Calculated properties

Pb3Si3C4Ge2 [P3m1, no. 156], at 20 GPa
functional: PBEsol
calculated band gap E_g: 0.00 eV

dolomite-type SrB2SnO6 [R-3]
functional: PBE
static ε_r: 9.6

Ga3InAs3Sb [Cm]
functional: PET-OMat-S+D3(BJ) (machine-learned potential)
B_0: 58 GPa

Hg2Cd4Se3Te3 [P3m1]
functional: Stillinger-Weber (force field)
elastic stiffness constant C44: 19.36 GPa
Voigt-Reuss-Hill Poisson ratio ν_VRH: 0.303
longitudinal sound velocity v_l (polycrystalline): 3.377 km s⁻¹
aggregate shear-wave velocity V_S: 1.794 km s⁻¹
Debye temperature Θ_D from the average sound velocity: 190.5 K

ZnCdSi [P-6m2, no. 187]
functional: PBE
average volume per atom: 19.4 Å³ per atom

Sn2ZnCaLi4 [R-3m, no. 166]
functional: vdW-DF-cx
average volume per atom: 19.4 Å³ per atom

Ge2TaSbTe5 [P3m1, no. 156]
functional: rev-vdW-DF2
density of electronic states g(E) within roughly 0.2 eV on either side of the Fermi level: 0.605 states/eV per atom

Sn6C5Ge [P3m1]
functional: optB88-vdW
average volume per atom: 18.6 Å³ per atom

Al2NP [P3m1, no. 156], -2% equibiaxial strain in (0001)
functional: r²SCAN
wavenumber of the lowest-lying optical phonon at the Brillouin zone centre (negative if imaginary): 159.3 cm^-1

TiZrHf2O8 [P2, no. 3]
functional: r²SCAN
a-axis lattice constant: 5.564 Å
unit-cell edge length b: 5.570 Å
lattice parameter c: 5.869 Å
theoretical density: 6.462 g/cm^3
average distance from each atom to its closest neighbor: 2.006 Å
β angle of the conventional unit cell: 118.2 °

PbSi4CGe4 [Imm2], +2% biaxial strain in the (001) plane
functional: LDA
density of electronic states g(E) within roughly 0.2 eV on either side of the Fermi level: 0.131 states/eV per atom
strain energy per atom: 6.139 meV per atom
avg. in-plane stress (+ = tension): 2.499 GPa

C3Si [P3m1, no. 156]
functional: PBEsol
wavenumber of the lowest-lying optical phonon at the Brillouin zone centre (negative if imaginary): 324.7 cm^-1